Calculated properties

Cr_Ti (site 1 of 2) in Ni3Ti-type TiPd3 (substitution level 1/12) was studied in r²SCAN, where its a equals 5.510 angstrom, its lattice constant c equals 8.981 angstrom, its doped-site bond distance d_avg, averaged over the 12 nearest neighbours equals 2.771 angstrom and its change in average atomic volume equals 0.045 %. LaPdGeN (P4/nmm) was studied in r²SCAN, where its a equals 3.980 angstrom, its lattice constant c equals 8.869 angstrom, its theoretical density equals 7.847 g/cm3, its average nearest-neighbour interatomic distance equals 2.158 angstrom and its average nearest-neighbor distance around Pd (CN = 8) equals 2.646 angstrom.